We ran r²SCAN on an O vacancy with added N near the interface of amorphous Al2O3 on ZnO(11-20) (0.5 Å into the ZnO from interface 1) (remark: one site in one model; shallow levels aren't counted; a charge that is stable in HSE06 wasn't tried in r2SCAN) and found that its equilibrium charge state with E_F = E_VBM of ZnO is 0.00 e and its stable charge state at the CBM of ZnO is -1 e.